First-principles data

[DD-RSH-CAM] monoclinic As2Se3 (space group P21/c), Br on Se's site, on the 4e site with 2 As neighbours at a mean 2.43 Å (remark: this method missed its lab check): donor level (0/+) above Ev = 1.16 eV, donor level (0/+) below Ec = 1.02 eV, acceptor level (-/0) above Ev = 1.44 eV, acceptor level (-/0) below Ec = 0.75 eV
[DFT (r2SCAN)] HfO2:Lu (Pca2₁, 6.25% cation-site substitution, 1.56% of O sites vacant for charge balance), stress-free, one quasi-random Hf30Lu2O63 cell, uniform polarization reversal with oxygen crossing the cation planes, through Pbcm (remark: not checked against measurements): activation barrier for ferroelectric switching = 180.6 meV per formula unit, relative energy of the reversed state (initial state = 0, dopants not redistributed) = 2.6 meV per formula unit, half of the polarisation reversal 2P_s along the c-axis = 68.3 μC/cm2
[HSE06-D3(BJ)//r²SCAN+rVV10 with a CCSD(T) cluster correction] α-cristobalite SiO2(101) with a single-silanol density of 4.9 nm⁻², reaction O-H* + SiMeCl3 → O-SiMeCl2* + HCl (first ligand exchange), 1.63 nm² cell (remark: not checked against measurements): E_ads before reaction (negative = bound) = -0.57 eV, final-state energy with the by-product desorbed, referenced to the isolated reactants = -0.62 eV, pre-desorption reaction energy E_rxn (vs. separated reactants) = -1.08 eV, ΔE for desorption of the volatile product = 0.46 eV
[a mean-field microkinetic model on r²SCAN+rVV10//rev-vdW-DF2 (worse than guessing on published processes)] thermal-mode ALD Ru on Ru(10-11) (precursor: Ru(tmm)(CO)3, tmm = trimethylenemethane, co-reactant: HCOOH), doses: 10 Pa for 2 s then 100 Pa for 10 s, with 5 s purges, tmm: trimethylenemethane (remark: this model missed its lab check; the model has no sink for the precursor's carbon, so any that stays limits growth; self-limited growth, with solid C favoured): net Ru GPC at 300 °C = 0.30 atoms/nm²
[r²SCAN+rVV10] antipolar orthorhombic (Pbca) ZrO2 co-doped with 6.25 cat.% Ga and 6.25 cat.% Ta, stress-free, one quasi-random Zr28Ga2Ta2O64 cell: cell volume normalised by the number of cation sites = 33.12 Å^3
[r²SCAN with semicore states] a-InGaZnO (In:Ga:Zn = 10:1:1), O atom (bonded to 2 In and 1 Ga at 1.90 to 2.17 Å), defect-free, quenched sample 2 (remark: such values missed their lab check; a learned potential made the glass): C_Q(¹⁷O) = 4.44 MHz
[TASK on r²SCAN geometries] P63mc GaN containing 2.7×10²¹ cm⁻³ of Be_Ga substitutional defects (6.25% of Ga sites), periodic array of neutral dopants, at the undoped r2SCAN lattice, no spin-orbit coupling (remark: not checked against measurements): free-hole count per dopant = 1
[ωB97M-V//ωB97X-D3(BJ)] gas-phase ion-pair formation e⁻ + Mg(OH)(OiPr) → Mg(OiPr)⁺ (rearranged) + OH⁻ + e⁻ (remark: not checked against measurements): 0 K thermochemical limit for the reaction = 9.98 eV
[ωB97M-V//ωB97X-D3(BJ)] gas-phase dissociation AsHPh⁻ → AsPh⁻ + H (remark: not checked against measurements): D(0 K) = 3.09 eV
[rev-vdW-DF2] IrF(ad) → Ir(ad) + F(ad) on IrSi(011) (Si termination, b < a < c) (remark: the saddle has no imaginary mode on a rigid slab; an earlier saddle may be higher): Ir–F distance in the transition state, breaking bond = 2.67 Å, net Bader charge on the adsorbate in the activated complex = -1.49 e, change in forward activation energy on including zero-point energy = 0.00 eV
[r²SCAN+rVV10] wurtzite-type Ga0.75Sc0.25N with indium substituted on 12.5% of the cation sites, stress-free, one quasi-random Ga30Sc12In6N48 cell, lowest unconstrained path found for polarization reversal in 48 formula units: volume per cation at the transition state = 25.44 Å^3, c/a (TS) = 1.593, theoretical band gap Eg (at the transition state) = 2.2 eV
[LAK with a full core hole on r²SCAN geometries] amorphous In-Ga-Zn oxide (In:Ga:Zn = 3:1:1), O atom (of those within 4 Å) whose 1s level changes most at an O vacancy (charge 0) (remark: such values missed their lab check; a learned potential made the glass; some sites may ionize in a larger cell; some sites include a lasting rearrangement of the glass): shift in the O K-edge absorption threshold from that of the same atom with no defect, average of 16 sites = -0.30 eV, ΔE_onset (O K-edge XAS, same atom with defect minus without, min over 16 sites) = -0.81 eV, ΔE_onset (O K-edge XAS, same atom with defect minus without, max over 16 sites) = -0.03 eV, spread (1 s.d.) of the X-ray absorption onset shift at the oxygen K edge among 16 sites = 0.24 eV, shift of the onset of the O K-edge absorption (relative to the same atom without the defect, mean over the 3 sites where it's bonded to 3 In) = -0.40 eV, E_onset(defect) − E_onset(defect-free) for the O K edge of the same atom, averaged over the 3 sites bound to 3 In and 1 Ga = -0.49 eV
[DFT (PBEsol)] rutile-phase TiO2 containing 2 Sc in place of Ti and 1 vacant O site per 8 formula units, lowest arrangement found, (110) film at 0% biaxial strain, space group Imm2, the ideal rutile cell's axes a ≤ b (remark: the same calculation in r2SCAN+rVV10 missed its lab check; for one orientation of the dopants; r2SCAN+rVV10 missed a lab check of how strain shifts anatase's soft mode; undoped rutile TiO2 comes out much too soft): soft TO mode frequency for E ∥ a = 216 cm⁻¹, soft-mode frequency ωs in the b direction = 216 cm⁻¹, c-axis soft-mode frequency = 259 cm⁻¹, relative contribution of the soft mode to the lattice dielectric constant along a = 0.49, soft-mode fraction of the ionic dielectric tensor component ε_ion,bb = 0.49, soft-mode fraction of the ionic dielectric constant along c = 0.31
[DFT (LDA)] tetragonal (P42/nmc) ZrO2 with Ti on 6.25% of the cation sites, clamped to the polar phase's (111) plane at -2% biaxial strain, in its own lowest orientation, one quasi-random Zr30Ti2O64 cell (remark: the same calculation in r2SCAN+rVV10 missed its lab check; linear only in small fields): εr^S (static, mean) = 41.0, static κ normal to the film at fixed strain, fourfold axis about 55° off the film normal = 50.1, lowest principal clamped static permittivity ε^S = 20.9, second-largest principal static permittivity at constant strain = 39.9, largest principal static dielectric constant at fixed strain = 62.2
[RPBE] non-defect In-O bond near the interface of a-In3GaZn2O8 covered by a-Al2O3, 1.7 Å into the amorphous In3GaZn2O8 from interface 1, total charge 0, reaction: In-O + H2 → In-H + H-O (remark: one path at one site in one model; may include a change elsewhere in the stack; not checked against measurements): formation energy of the initial state from the neutral site and gas-phase H2 = 1.26 eV
[r²SCAN+rVV10] Si(001)-(2×1):Cl, reaction SiH4(g) + Cl* → SiH3* + HCl(g) (exchange with a surface group; the two bonds swap partners) at a surface Si atom, 2.36 nm² cell (remark: not checked against measurements; other bonds change too): activation barrier from the adsorbed state = 1.89 eV, transition-state energy relative to the separated reactants = 1.78 eV, reverse activation energy from the adsorbed products = 1.07 eV
[rev-vdW-DF2] Ru(EtCp)2 adsorbed on bare Co(0001), coverage 0.68 per nm², intact (remark: the same calculation in r2SCAN+rVV10 missed its lab check): adsorption energy, negative when adsorption is favourable = -1.04 eV
[PBEsol on r²SCAN geometries] ZrB2 (zirconium diboride) (space group P6/mmm), Co_i diffusion (remark: not checked against measurements; may not be converged with the cell's size): transition-state solution energy of Co, highest saddle, vs. elemental bulk Co = 7.56 eV
[a collision-limit estimate on r²SCAN-D4//PBE0-D3(BJ)] gas-phase reaction [NiBr2]2 → 2 NiBr2 (remark: not checked against measurements; a ground state's spin is unsure): log₁₀ of the upper-bound high-pressure-limit rate coefficient in s⁻¹ at 200 °C = 3.3, log₁₀ of the upper-bound high-pressure-limit rate coefficient in s⁻¹ at 300 °C = 5.7, log₁₀ of the upper-bound high-pressure-limit rate coefficient in s⁻¹ at 400 °C = 7.4
[PBEsol + Landauer transport] Ni substituting for Al at the Σ7 (321)[-111] symmetric tilt grain boundary in CsCl-type NiAl, 3.26 solute atoms per nm² (remark: the same calculation in r2SCAN missed its lab check on pure metals' clean boundaries; may not be converged): additional specific resistance due to the solute = 0.059 fΩ m², ASR (area-specific resistance) = 0.768 fΩ m², mean electron reflectance = 44.6 %, area-normalized Landauer conductance = 0.5812 ×10¹⁵ S/m²
[DFT (r2SCAN)] amorphous InGaZnO4 generated with a cooling rate of 270 K/ps, O atom (bonded to 2 In, 1 Ga and 1 Zn; 3.71 Å from the defect) at interstitial H (charge +1; as a hydroxyl; nearest metals Zn at 2.6 Å, In at 2.6 Å, In at 2.7 Å, Ga at 3.4 Å and Ga at 3.4 Å) (remark: not checked against measurements; a learned potential made the glass; without the cell's charged background, about 0.2 eV higher per unit of positive charge; with the core hole its sign may differ): initial-state O 1s core-level binding energy shift relative to the O average in the defect-free film = 0.18 eV, initial-state O 1s core-level shift (CLS) from the same atom's binding energy in the pristine structure = 0.11 eV
[LDA on r²SCAN geometries] RuTi (space group Pm-3m), glide on (110) with slip vector 1/2[1-11] (remark: not checked against measurements): γus (normal relaxation only) = 1849 mJ/m², γ-surface energy at the full slip vector, atoms relaxed only perpendicular to the slip plane = 1316 mJ/m²
[one-shot HSE06 on r²SCAN+rVV10 orbitals and geometries] unsupported 8-cation-layer (011) slab cleaved from ferroelectric o-HfO2 (Pca21), polar axis c, with 5 H2O taken up on each face per 37 Å² cell (remark: not checked against measurements; some molecules are loosely bound and turn easily; sensitive to the arrangement of H; the k-mesh can miss a band edge): depth of the bulk conduction band minimum below the vacuum level of the positive polar face = -0.51 eV, bulk-based EA of the negatively polarized surface = 1.99 eV
[DFT (r2SCAN)] La7Ni16 (space group I-42m), r2SCAN structure: Sharvin conductance per unit area through the (001) plane = 0.230 ×10¹⁵ S/m², Sharvin conductance per unit area through the (100) plane = 0.220 ×10¹⁵ S/m², Sharvin conductance per unit area through the (110) plane = 0.225 ×10¹⁵ S/m², Sharvin conductance per unit area through the (101) plane = 0.229 ×10¹⁵ S/m², Sharvin conductance per unit area through the (111) plane = 0.230 ×10¹⁵ S/m²
[transition-state theory on r²SCAN+rVV10 (no better than guessing on published processes)] bare W(110) versus amorphous SiO2 with 4.1 OH per nm², initial uptake of HfCl4 after the inhibitor butyl(dimethylamino)dimethylsilane (100 Pa; a full layer wherever it stays), precursor at 10 Pa (remark: this method missed its lab check on sticking probabilities; first steps on ideal surfaces, not a film's selectivity; one patch of a glass that a learned potential made; the limits are for a further step that takes 1 s or no time; the slab has a lower form; this approach missed its lab check on selectivity; uptake on SiO2 may be too high; uptake on W(110) is rough): log10 uptake-rate ratio, W(110) over SiO2, at 250 °C (lower bound) = 2.9, log10 uptake-rate ratio, W(110) over SiO2, at 350 °C (lower bound) = 0.3, upper bound on log10 of the uptake-rate ratio, W(110) to SiO2, at 250 °C = 4.7, upper bound on log10 of the uptake-rate ratio, W(110) to SiO2, at 350 °C = 4.4
[harmonic transition-state theory on r²SCAN+rVV10//rev-vdW-DF2] elementary step SiHI2* → SiI2* + H* on the Si-terminated (210) surface of TiSi (cell with b < c < a) (remark: the same calculation in rev-vdW-DF2 missed its lab check on barriers; a bond is so stretched that an adsorbate may be little more than its pieces; the barrier may be far too high, as the path may not begin at the reactant's lowest pose): log10 of the forward rate constant in s⁻¹ at 200 °C = 8.9, log10 of the forward rate constant in s⁻¹ at 300 °C = 9.7, log10 of the forward rate constant in s⁻¹ at 400 °C = 10.3, log10 of the backward rate constant in site⁻¹ s⁻¹ at 300 °C and unit coverages = 10.0
[r²SCAN on rescaled PBEsol geometries] CoAl (space group Pm-3m), free-standing 0.8 nm thick (110) film, 4 atomic layers, with 8.9 F atoms/nm² adsorbed in an ordered layer on the top face: density of states at the Fermi energy per conductor atom = 0.673 states/(eV atom)
[DD-r²SCAN] wurtzite gallium nitride, Ir in an interstitial position (Ir_i), net spin 0 μB at charge +3 and 1 μB at charge +2, in a metastable form at charge +2 (remark: one charge is never the lowest (negative U); such values missed their lab check): vertical photoluminescence energy for electron capture at charge +3 = 0.84 eV, E_abs for electron photoemission to the conduction band from q = +2 (vertical) = 3.00 eV, vertical photoluminescence energy for hole capture at charge +2 = 0.69 eV, vertical valence-band-to-defect transition energy, initial charge +3 = 2.85 eV
[B3LYP-D4/C-PCM with 12 explicit outer waters] [ZrCl(OH)(H2O)6]2+ in water, dodecahedral, singlet: mean bond length ⟨Zr–Cl⟩ = 2.556 Å, average Zr–OH bond length = 2.034 Å, Zr–water bond distance (avg.) = 2.293 Å, total number of HBs donated to the outer solvating waters = 10, no. of H-bonds accepted from outer H₂O = 2
[r²SCAN+rVV10] unsupported 6-cation-layer (010) slab cleaved from ferroelectric o-Hf0.5Zr0.5O2 (Pca21), polar axis c, Hf and Zr in alternate planes, with 4 H2O taken up on each face per 27 Å² cell (remark: not checked against measurements): bulk-referenced out-of-plane strain between cation planes 1 and 2 (labeled from the surface, two-face average) = -0.9 %, bulk-referenced out-of-plane strain between cation planes 2 and 3 (labeled from the surface, two-face average) = 0.1 %, bulk-referenced out-of-plane strain between cation planes 3 and 4 (labeled from the surface, two-face average) = -0.1 %
[DFT (r2SCAN)] interstitial Ni in amorphous CaMgSi2O6, charge +2, Fermi level at mid-gap, mean over cells' lowest sites (remark: not checked against measurements; a learned potential made the glass): heat of solution relative to bulk Ni = 1.53 eV, E_sol vs. isolated Ni atom = -3.06 eV
[B2GP-PLYP-D3(BJ)//ωB97X-D3(BJ)] gas-phase ion-pair formation e⁻ + Hthd → (CH3)3CC(O)CHC(OH)C(CH2)(CH3)2⁺ (rearranged) + H⁻ + e⁻, parent molecule: 2,2,6,6-tetramethyl-3,5-heptanedione (enol) (remark: not checked against measurements): 0 K thermochemical limit for the reaction = 8.96 eV